Calculated properties

MgMn2MoO6 (Pna2_1, orthorhombic) by r2SCAN+U → theoretical density 4.67 g/cm³, energy above the lowest-energy combination of other phases 60 meV per atom
MgGa2SiAs4 (I-42m, tetragonal) by r2SCAN+rVV10 → atomic volume 22.9 A^3/atom
HgMnF4 (I4_1md, tetragonal) by r2SCAN+U → atomic volume 14.8 A^3/atom
Cr2ZrSe5 (C2/m, monoclinic) by r2SCAN+rVV10 (remark: the magnetic order is undecided) → magnetic moment per atom 0.00 μB/atom
CuMg4O5 (I4/mmm) by r2SCAN+DMFT at 600 K → magnetic-ion character at the poorer band edge in DMFT, set to 0 if gapless or if a wide band determines the gap 48 %
VCrRh2 (I4/mmm, tetragonal) by r2SCAN meta-GGA → bulk modulus B 203 GPa
AcS2 (Pnma, orthorhombic) by G₀W₀@r2SCAN → G0W0-corrected r2SCAN minimum direct band gap 2.69 eV, energy difference between the lowest direct and fundamental quasiparticle gaps (G₀W₀, r²SCAN starting point) 0.64 eV
Zr9CoPd8CuPb9 (I-4m2) by r2SCAN meta-GGA → modulus of rigidity (G) 50 GPa, elastic modulus (E) 131 GPa